First-principles data

| Formula | System | Functional | Remark | Result |
|---|---|---|---|---|
| isolated neutral I–Lu diatomic system | μ < 0 if Lu is δ−, lowest-energy electronic solution found | scalar-relativistic r²SCAN | - | dipole moment at a separation of 1.5 Å 0.64 D; dipole moment at a separation of 1.6 Å 1.57 D; dipole moment at a separation of 1.8 Å 1.77 D; dipole moment at a separation of 2 Å 1.22 D; dipole moment at a separation of 2.2 Å 0.96 D; dipole moment at a separation of 2.4 Å 1.18 D |
| gaseous SiF3(OPh) | - | PBE0-D3(BJ) | - | molecular dipole moment 2.08 D; HOMO energy, E_HOMO -7.23 eV; theoretical HOMO-LUMO energy gap 6.56 eV; E_ZPVE 276.9 kJ/mol; standard entropy S° at 298 K 414 J/(mol K); harmonic ν̃ of the most intense IR band 1308 cm^-1 |
| gaseous Ga(acnac)3 | acnac: 4-methylamino-3-penten-2-onato | PBE0-D3(BJ) | - | molecular dipole moment 2.10 D; HOMO energy, E_HOMO -5.58 eV; theoretical HOMO-LUMO energy gap 4.87 eV; E_ZPVE 1213.2 kJ/mol; standard entropy S° at 298 K 775 J/(mol K); harmonic ν̃ of the most intense IR band 1657 cm^-1 |
| isolated neutral Zr–La diatomic system | μ < 0 if La is δ−, lowest-energy electronic solution found | scalar-relativistic r²SCAN | - | dipole moment at a separation of 0.8 Å 1.79 D; dipole moment at a separation of 0.9 Å 3.35 D; dipole moment at a separation of 1 Å 3.97 D; dipole moment at a separation of 1.1 Å 3.35 D; dipole moment at a separation of 1.2 Å 1.02 D; dipole moment at a separation of 1.3 Å 0.57 D |
| gaseous Cu(nacnac)(PEt3) | nacnac: N,N'-dimethyl-2,4-pentanediiminato | PBE0-D3(BJ) | - | molecular dipole moment 3.27 D; HOMO energy, E_HOMO -4.75 eV; theoretical HOMO-LUMO energy gap 4.47 eV; E_ZPVE 1035.2 kJ/mol; standard entropy S° at 298 K 673 J/(mol K); harmonic ν̃ of the most intense IR band 1539 cm^-1 |
| gaseous HfCp2 | name: bis(cyclopentadienyl)hafnium | ωB97M-V without VV10//ωB97X-D3(BJ) | a ground state's spin is unsure | electric dipole moment 0.17 D |
| gaseous BiCl2(OSiMe3) | - | PBE0-D3(BJ) | - | molecular dipole moment 2.91 D; HOMO energy, E_HOMO -8.05 eV; theoretical HOMO-LUMO energy gap 6.23 eV; E_ZPVE 307.5 kJ/mol; standard entropy S° at 298 K 502 J/(mol K); harmonic ν̃ of the most intense IR band 909 cm^-1 |
| gaseous Al2(C2H6NO)2(Et)4 (C2H6NO has SMILES NCC[O-]) | from the crystal with space group P21/c, 2 formula units per primitive cell | rev-vdW-DF2 | - | electric dipole moment 0.00 D; lowest harmonic wavenumber 33 cm^-1; mean Al-O bond length 1.910 Å; mean Al-C bond length 1.999 Å; mean Al-N bond length 2.250 Å |
| gaseous SiF2I2 | - | PBE0-D3(BJ) | - | μ 1.19 D; HOMO eigenvalue -8.10 eV; theoretical HOMO–LUMO energy gap 6.43 eV; zero-point energy, E_ZPE 21.5 kJ/mol; standard entropy S° at 298 K 363 J/(mol K) |
| gaseous P(iBu)3 | - | PBE0-D3(BJ) | - | molecular dipole moment 1.06 D; HOMO energy, E_HOMO -6.16 eV; theoretical HOMO-LUMO energy gap 5.97 eV; E_ZPVE 966.8 kJ/mol; standard entropy S° at 298 K 556 J/(mol K); harmonic ν̃ of the most intense IR band 3036 cm^-1 |
| gaseous SiHEt3 | - | PBE0-D3(BJ) | - | molecular dipole moment 0.61 D; HOMO energy, E_HOMO -7.83 eV; theoretical HOMO-LUMO energy gap 7.64 eV; E_ZPVE 539.5 kJ/mol; standard entropy S° at 298 K 425 J/(mol K); harmonic ν̃ of the most intense IR band 3109 cm^-1 |
| gaseous OsOF4 | name: tetrafluorooxoosmium | ωB97M-V without VV10//ωB97X-D3(BJ) | - | electric dipole moment 1.93 D |
| an isolated pair of neutral Fe and Ge atoms | lowest electronic state found, positive if the Ge end is positive | scalar-relativistic r²SCAN | - | dipole moment at a separation of 2 Å -1.51 D |
| gaseous [Lu(OiPr)3]2 | - | PBE0-D3(BJ) | - | molecular dipole moment 0.51 D; HOMO energy, E_HOMO -6.94 eV; theoretical HOMO-LUMO energy gap 6.35 eV; E_ZPVE 1538.7 kJ/mol; standard entropy S° at 298 K 994 J/(mol K); harmonic ν̃ of the most intense IR band 1218 cm^-1 |
| gaseous VOBr2 | name: dibromooxovanadium | ωB97M-V without VV10//ωB97X-D3(BJ) | - | electric dipole moment 0.25 D |
| gaseous SiFI3 | - | PBE0-D3(BJ) | - | μ 0.90 D; HOMO eigenvalue -7.80 eV; theoretical HOMO–LUMO energy gap 5.58 eV; zero-point energy, E_ZPE 16.0 kJ/mol; standard entropy S° at 298 K 388 J/(mol K) |